{"formula": "KLiNb2O6", "sg": "R3, no. 146", "xc": "DD-r2SCANH", "calculated band gap [eV]": 6.91}
{"formula": "SrAg2SnS3Se", "sg": "P2", "xc": "SevenNet-0 (machine-learned potential)", "volume [Å³ per atom]": 25.5}
{"formula": "lanthanum pyrosilicate (La2Si2O7)", "sg": "C2/m, no. 12", "xc": "GGA-PBEsol", "lowest optical phonon at the zone centre (negative if imaginary) [cm⁻¹]": 49.48}
{"formula": "SrCaPd2Ga4Si2", "sg": "C2, no. 5", "xc": "GGA-PBEsol", "volume [Å³ per atom]": 18.4}
{"formula": "bismuth oxytelluride (Bi2O2Te)", "sg": "I4/mmm, no. 139", "case": "+0.5% [110] uniaxial strain", "xc": "MS2", "density of states within about 0.2 eV of the Fermi level [states/eV per atom]": 0.058}
{"formula": "In4Sn4Bi3Sb", "sg": "P-43m", "xc": "DFT-LDA", "remark": "doubtful", "density of states within about 0.4 eV of the Fermi level [states/eV per atom]": 0.305}
{"formula": "Hf2ZrTiSe8", "sg": "C2/m, no. 12", "xc": "rev-vdW-DF2", "density of states within about 0.4 eV of the Fermi level [states/eV per atom]": 0.195}
{"formula": "Hg2SSe", "sg": "R3m", "case": "R3m order with 12% unlike pairs", "xc": "GGA-PBEsol", "energy of formation [eV per atom]": -0.18}